{"compound": "orthorhombic Ag2GeTe2Se", "space_group": "Imm2, #44", "method": "r²SCAN+rVV10", "formation energy [eV per atom]": -0.07}
{"compound": "Ag5Au3S4", "space_group": "P1", "method": "DFT-r2SCAN", "formation energy [eV per atom]": -0.11}
{"compound": "La2MgSnO6", "space_group": "P21/c", "method": "DFT-HSE06", "formation energy [eV per atom]": -2.89}
{"compound": "Nb2AuAl3", "space_group": "P63/mmc", "method": "DFT-r2SCAN", "formation energy [eV per atom]": -0.52}